manganese impurity at the CSL Σ9 (114)[1-10] symmetric tilt boundary in fcc rhodium, one solute per 1.23 nm² of boundary area by GGA-PBEsol (remark: only its sign in r2SCAN was checked against measurements; the fracture surfaces are metastable) -> ΔW_sep per solute atom (Rice-Wang), solute at the most stable site of either fracture surface, negative for embrittlement -0.08 eV
W at the coincidence interface of Cu(111) with bcc Ta(110), one solute atom per 0.78 nm², matched at 14:10 surface cells, rotated by 10.2°, Ta strained by 3.1% and -2.7% by RPBE (remark: the same calculation in r2SCAN missed its lab check; an idealized interface, with no sites tried inside the Ta; the conductor would break within itself first) -> Δ(2γ_int) per solute atom in the Rice-Wang model, solute on the Ta fracture surface (negative = embrittling) 0.78 eV
interstitial B at the Σ5 symmetric tilt grain boundary (310)[001] in Al3Sc with the L12 (Cu3Au) structure, one solute per 1.06 nm² of boundary area by GGA-PBEsol (remark: not checked against measurements) -> ΔW_sep per solute atom (Rice-Wang), solute at the most stable site of either fracture surface, negative for embrittlement 0.03 eV
Ru at the coincidence boundary between Cu (111) and hexagonal wurtzite AlN (000-1) terminated by N, solute coverage 1 atom per 0.72 nm², 13:9 coincidence cell, 13.9° rotation, AlN strained -2.2% and -2.2% by r²SCAN (remark: this method missed its lab check; an idealized interface, with no sites tried inside the AlN; the fracture surfaces are metastable; a lower, rearranged form isn't counted; the conductor would break within itself first) -> Δ(2γ_int) per solute atom in the Rice-Wang model, solute on the Cu fracture surface (negative = embrittling) 0.29 eV, areal change in interface separation energy caused by the solute, solute left on the Cu surface 0.06 J/m^2
interstitial O at the metastable form of the coincidence interface of C54 TiSi2(001) with N-terminated TiN(111), area per solute 1.38 nm², commensurate at 7:19 surface cells, twist angle of 4.2°, in-plane strains of -3.1% and -3.6% in TiN, lattice axes labelled a < b < c by GGA-PBEsol (remark: the same calculation in r2SCAN missed its lab check; an idealized interface, with no sites tried inside the TiN; the clean interface may be only metastable; the fracture surfaces are metastable; the conductor would break within itself first) -> ΔW_sep per solute atom (Rice-Wang), solute on the TiN fracture surface, negative for embrittlement 3.59 eV
substitutional Ti on Co sites at the Σ11 (113)[1-10] symmetric tilt grain boundary of fluorite-type CoSi2, one solute per 0.94 nm² of boundary area by RPBE (remark: not checked against measurements; the fracture surfaces are metastable) -> ΔW_sep per solute atom (Rice-Wang), solute at the most stable site of either fracture surface, negative for embrittlement -0.72 eV
substitutional Zn at the Ni site of the Σ5 (310)[001] symmetric tilt grain boundary in CsCl-type NiAl, one solute per 0.78 nm² of boundary area by r²SCAN (remark: not checked against measurements; the host has moments that may be an artifact) -> ΔW_sep per solute atom (Rice-Wang), solute at the most stable site of either fracture surface, negative for embrittlement -1.10 eV, change in work of separation per unit area (solute at its most stable site on either fracture surface) -0.23 J/m^2, fracture-surface segregation energy, lowest over the sites of both surfaces, relative to substitutional solute in bulk NiAl (negative = attractive) -1.75 eV
Ag at the fcc Cu Σ7 (321)[-111] symmetric tilt GB, one solute per 0.96 nm² of boundary area by GGA-PBEsol (remark: only its sign in r2SCAN was checked against measurements) -> Rice-Wang embrittlement energy per solute atom, signed negative for embrittlers and positive for cohesion enhancers, solute not redistributed after cleavage 0.00 eV
Ni at the Ru(0001)/TiN(111) coincidence interface with Ti-terminated TiN, solute coverage 1 atom per 1.01 nm², 16:13 coincidence cell, 13.9° rotation, TiN strained 0.3% and 0.3% by RPBE (remark: the same calculation in r2SCAN missed its lab check; an idealized interface, with no sites tried inside the TiN; the conductor would break within itself first) -> Δ(2γ_int) per solute atom in the Rice-Wang model, solute on the Ru fracture surface (negative = embrittling) 0.11 eV
C-segregated Mo(110)/3C-SiC(111) coincidence interface, Si-terminated, solute coverage 1 atom per 0.84 nm², 6:5 coincidence cell, 19.5° rotation, SiC strained 2.3% and 0.2% by RPBE (remark: the same calculation in r2SCAN missed its lab check; an idealized interface, with no sites tried inside the SiC) -> Δ(2γ_int) per solute atom in the Rice-Wang model, solute on the Mo fracture surface (negative = embrittling) -0.21 eV
interstitial C at the tetragonal WSi2(110)/N-terminated TiN(111) interface, solute coverage 1 atom per 0.71 nm², 4:9 coincidence cell, 0.2° rotation, TiN strained 1.2% and 0.4% by GGA-PBEsol (remark: the same calculation in r2SCAN missed its lab check; an idealized interface, with no sites tried inside the TiN) -> ΔW_sep per solute atom (Rice-Wang), solute on the WSi2 fracture surface, negative for embrittlement -0.40 eV
hcp-Ru STGB (20-21)[1-210] with Ta solute, one solute per 0.72 nm² of boundary area by GGA-PBEsol (remark: only its sign in r2SCAN was checked against measurements) -> ΔW_sep per solute atom (Rice-Wang), solute at the most stable site of either fracture surface, negative for embrittlement 0.14 eV
interstitial N at the coincidence interface of NiAl(110) with O-terminated α-quartz SiO2(0001), one solute atom per 1.74 nm², matched at 15:8 surface cells, rotated by 30°, SiO2 strained by 2.9% and 0.8% by RPBE (remark: the same calculation in r2SCAN missed its lab check; an idealized interface, with no sites tried inside the SiO2; the partner has distorted; the fracture surfaces are metastable; the conductor would break within itself first; the bare oxygen-rich face may have a lower form) -> ΔW_sep per solute atom (Rice-Wang), solute on the NiAl fracture surface, negative for embrittlement -0.45 eV
Mg at the coincidence interface of Cu(111) with two sheets of graphene, one solute atom per 0.66 nm², matched at 12:13 surface cells, rotated by 16.1°, graphene strained by -1.5% and -1.5% by RPBE+D4 (remark: the same calculation in r2SCAN missed its lab check; an idealized interface, with no sites tried inside the graphene) -> Δ(2γ_int) per solute atom in the Rice-Wang model, solute on the Cu fracture surface (negative = embrittling) -0.17 eV
P substituting for Co at the coincidence interface of Si-terminated CoSi2(111) with Ti(0001), A = 0.86 nm² per solute, coincidence lattice of 7:12 surface meshes, azimuthal rotation 10.9°, Ti strained by -2.2% and -2.2% by RPBE (remark: the same calculation in r2SCAN missed its lab check; an idealized interface, with no sites tried inside the Ti; the partner has distorted; the fracture surfaces are metastable; the interface was relaxed in a higher electronic state; the conductor would break within itself first) -> Δ(2γ_int) per solute atom in the Rice-Wang model, solute on the Ti fracture surface (negative = embrittling) -1.83 eV
N at the Σ17 (530)[001] symmetric tilt boundary in bcc Mo, one solute per 0.87 nm² of boundary area by RPBE (remark: only its sign in r2SCAN was checked against measurements) -> Rice-Wang embrittlement energy per solute atom, signed negative for embrittlers and positive for cohesion enhancers, solute not redistributed after cleavage -0.82 eV